LuGaO3 [R32, No. 155] / DD-RSH-CAM+SOC / calculated smallest direct gap: 6.459 eV
TaVTi4Ga2 [I4/mmm, No. 139], biaxial ε∥ = +1%, (001) plane / DFT-r2SCAN / calculated Eg: 0.00 eV